r2SCAN with half a core hole run on a-InGaZnO4 model prepared by cooling at 3 K/ps, O atom (of a hydroxyl; neighbours Zn at 2.02 Å (which has 4 O), Ga at 2.16 Å (5 O), In at 2.32 Å (6 O); H at 0.991 Å; 0.99 Å from the defect) at interstitial H (charge +1; as a hydroxyl; nearest metals Zn at 2.4 Å, Zn at 2.5 Å, In at 2.6 Å, Ga at 2.9 Å and In at 3.0 Å), 1 eV broadening, energy scale calibrated to ZnO's measured peak (remark: not checked against measurements; a learned potential made the glass; includes a lasting rearrangement of the glass) finished: O K-edge absorption intensity at the top of peak 1 of 2 (as a cross section) = 1.07 Mb, σ_peak (O K-edge, 2nd of 2 peaks) = 1.48 Mb